First-principles data

When Mo2Se3Te [P-3m1] is calculated with DFT (r2SCAN) (remark: doubtful: it includes the strain energy of another functional's geometry), the formation energy is -0.59 eV/atom. When trigonal Ni₃AgInBi [P3m1, trigonal] is calculated with DFT-PBEsol, the formation energy is 0.05 eV/atom. We ran SevenNet-0 (machine-learned potential) on SnSi7C8 [Cm] and found that its formation energy is -0.09 eV/atom. When tetragonal LaScAl₂O₆ [P4/mmm, tetragonal] is calculated with SevenNet-l3i5 (machine-learned potential), the formation energy is -3.06 eV/atom. When hexagonal RuGe [P6₃/mmc, hexagonal] (NiAs-type starting geometry) is calculated with DFT-PBEsol, the formation energy is -0.13 eV/atom. When rhombohedral TiSn₃S₇Te [R3m, rhombohedral] is calculated with DFT-PBE, the formation energy is -0.50 eV/atom. When orthorhombic EuNd₂FeGe₂ [Pnma, orthorhombic] is calculated with PBE+U, the formation energy is -0.50 eV/atom. When monoclinic ordered Sn₀.₅Ge₀.₅O₂ [Cc, monoclinic] is calculated with r2SCAN+rVV10 (remark: doubtful: it includes the strain energy of another functional's geometry), the formation energy is -1.59 eV/atom. We ran DFT-PBEsol on monoclinic In₃Ga₂AlSb₆ [Cm, monoclinic] and found that its formation energy is -0.08 eV/atom. We ran DFT-PBEsol on trigonal ordered Mg₀.₅Zn₀.₅O [P3m1, trigonal] (P3m1 chemical order, 17% hetero-pairs) and found that its formation energy is -2.08 eV/atom. We ran PBE+D3 on Cs2Au2Br5I [Fmm2] and found that its formation energy is -1.19 eV/atom. We ran PBE+D3(BJ) on ReSTe [R3m] and found that its formation energy is -0.09 eV/atom. We ran PBEsol+D3(BJ) on hexagonal germanium carbide [P6̄m2, hexagonal] and found that its formation energy is 1.44 eV/atom. We ran WC on Ti2MoPtSi4 [Pm] (remark: doubtful: it includes the strain energy of another functional's geometry) and found that its formation energy is -0.51 eV/atom. When orthorhombic Pb₂CGe [Pmn2₁, orthorhombic] is calculated with PET-MAD-S 1.6 (machine-learned potential), the formation energy is 0.91 eV/atom. When Nb2MnFe [P4/mmm] is calculated with DFT-PBE, the formation energy is -0.10 eV/atom. We ran PW91 on cubic Pt₃Cd₇ [Im3̄m, cubic] (remark: doubtful: it includes the strain energy of another functional's geometry) and found that its formation energy is -0.21 eV/atom. We ran rev-vdW-DF2 on rhombohedral ordered Cs₁.₅Rb₀.₅LiInBr₆ [R3m, rhombohedral] (remark: doubtful: it includes the strain energy of another functional's geometry) and found that its formation energy is -1.63 eV/atom. When tetragonal LuPb₂TaO₆ [P4/mmm, tetragonal] is calculated with DFT (r2SCAN), the formation energy is -2.48 eV/atom. We ran r2SCAN+rVV10 on trigonal Ge₂SbGaSe₅ [P3m1, trigonal] (remark: doubtful: it includes the strain energy of another functional's geometry) and found that its formation energy is -0.29 eV/atom. When Nb2Si3C5 [R3m] is calculated with DFT-PBE (remark: doubtful: it includes the strain energy of another functional's geometry), the formation energy is -0.04 eV/atom. When tetragonal Cs₂PbCdBr₆ [P4/mmm, tetragonal] is calculated with r2SCAN+D3(BJ) (remark: doubtful: it includes the strain energy of another functional's geometry), the formation energy is -1.64 eV/atom. When a sheet of WMoS4 is calculated with DFT-PBEsol, the formation energy is -0.76 eV/atom. We ran DFT-PBE on monoclinic ordered SnSSe₀.₂₅Te₀.₇₅ [Pm, monoclinic] (remark: doubtful: it includes the strain energy of another functional's geometry) and found that its formation energy is -0.12 eV/atom. When rhombohedral B₆Sb [R3̄m, rhombohedral] is calculated with DFT (r2SCAN), the formation energy is 0.01 eV/atom. When monoclinic ordered Hf₀.₅Ti₀.₅Si₀.₅Ge₀.₅ [Pm, monoclinic] is calculated with DFT-PBE (remark: doubtful: it includes the strain energy of another functional's geometry), the formation energy is -0.66 eV/atom. When AlB2N2P [P3m1] is calculated with DFT-PBEsol, the formation energy is -0.67 eV/atom. When monoclinic CuMnP₂O₇ [P2₁, monoclinic] is calculated with PBE+U, the formation energy is -2.30 eV/atom. We ran optB88-vdW on hexagonal NbWTe₄ [P6̄m2, hexagonal] and found that its formation energy is -0.18 eV/atom. We ran DFT-PBE on tetragonal ordered CdHf₀.₅Ti₀.₅O₃ [I4/m, tetragonal] and found that its formation energy is -2.32 eV/atom. We ran DFT (r2SCAN) on cubic Au₃Ga [Pm3̄m, cubic] and found that its formation energy is -0.02 eV/atom. We ran DFT (LDA) on monoclinic W₃NbSe₃Te₅ [Pm, monoclinic] (remark: doubtful: it includes the strain energy of another functional's geometry) and found that its formation energy is -0.27 eV/atom.